Computed values

hexagonal Mn₂MoSi₂V in P6̄2m, #189
functional: r²SCAN
excess volume of the spin-polarised over the non-spin-polarised state: 6.31 %
unit-cell deformation ΣM between spin-polarised and non-spin-polarised structures: 1.36 %